Crystal & Symmetry & Case & Method & Result & experiment \\
\hline
wurtzite InSb & - & - & PBE+D3 & lowest optical phonon at the zone centre (negative if imaginary) 28.50 cm⁻¹ & - \\
Co1 Fe5 Mn1 & Cm & +1.5% biaxial strain in the (100) plane & DFT-PBE & net moment 2.18 μB/atom & - \\
Al1 P1 & P6_3/mmc & - & DFT-HSE06 & calculated smallest direct gap 1.814 eV & Al1 P1 (F-43m): smallest direct gap = 3.62 eV \\
Cs2 F6 Th1 & P-62m & - & DFT-PBEsol & shear modulus (Hill average) 17.36 GPa; Young's modulus (Hill average) 46.03 GPa; elastic constant C11 65.15 GPa; elastic constant C12 35.95 GPa; elastic constant C13 21.29 GPa & - \\
Co1 Ni1 Pt2 & Cmmm & +2% biaxial strain in the (010) plane & MACE-MPA-0 (machine-learned potential) & volume 13.7 Å³/atom & - \\
Ge3 N8 Si3 & Pm & - & PBE+rVV10L & hole mass (harmonic mean over directions) 1.305 m_e & - \\
SnMoS4 & - & sheet & DFT-PBEsol & density of states within about 0.2 eV of the Fermi level 0.381 states/eV per atom & - \\
W5Ge3Si7 & Fmm2 & +2.25% biaxial strain in the (001) plane, other dimensions held & MACE-MPA-0 (machine-learned potential) & energy relative to the unstrained cell 26.16 meV/atom; mean in-plane stress, positive in tension 12.44 GPa & - \\
hexagonal BaVSe3 & P6_3/mmc & +1.5% biaxial strain in the (0001) plane & DFT-PBE & strain normal to the (0001) plane -0.840 % & - \\
Ge5HfN8 & Pm & - & DFT-PBE & energy of formation -0.27 eV/atom & - \\
NaBr & Pm-3m & - & DFT-PBEsol & calculated smallest direct gap 3.362 eV & NaBr (Fm-3m): band gap = 7.7 eV (single crystal) \\
Al2 Ga3 Mn5 & C2/m & - & DFT-r2SCAN & density of states at the Fermi level 0.473 states/eV per atom; spin polarisation near the Fermi level -35.33 %; largest spin moment on one atom 2.910 μB & - \\